Simulation summary

According to r2SCAN ΔSCF on r2SCAN+rVV10 geometries, a surface Ru atom (bonded to 2 H and 9 Ru; level with the adsorbate-free surface's top heavy atom) beside reacted CF (turned into CHF (with H from the slab, on Ru)) on Ru(0001)-(1×1)-H with H in all fcc hollows (surface concentration Γ = 0.99 nm⁻²) (remark: its lab check passed, but had no case like this; other products may be lower) has a Ru 3d5/2 core-electron binding energy (CEBE) from EF on a scale anchored to one measured line of 279.81 eV, a ΔBE(Ru 3d5/2) vs. the substrate peak of -0.19 eV, a Ru 3d5/2 CLS in the initial-state approximation, relative to the substrate peak of -0.09 eV and a core-hole screening contribution to the Ru 3d5/2 BE shift relative to the substrate signal of -0.10 eV.